Calculated properties

GFN1-xTB (tight binding) gives In2Al2NP3 (Amm2) (-4.5% biaxial strain in the (001) plane, other dimensions held) a strain energy per atom of 48.01 meV atom⁻¹ and a half-trace of the in-plane stress tensor (compression negative) of -8.807 GPa.
GFN1-xTB (tight binding) gives ordered Sn₀.₅Ge₀.₅ (P6̄m2) (-3% uniaxial strain along [0001]) a strain energy per atom of 7.024 meV atom⁻¹ and a uniaxial stress (tension positive) of -2.555 GPa.
PET-OMAD-S (machine-learned potential) predicts that WSc₅YO₁₂ (P1) (-2% biaxial strain in the (001) plane) has a strain energy per atom of 8.475 meV atom⁻¹ and a half-trace of the in-plane stress tensor (compression negative) of -5.999 GPa.
PET-OMAD-S (machine-learned potential) gives Mg₄K₂Cs₂SbAs₃ (I4mm) (+1.5% biaxial strain in the (001) plane, other dimensions held) a strain energy per atom of 2.519 meV atom⁻¹ and a half-trace of the in-plane stress tensor (compression negative) of 0.862 GPa.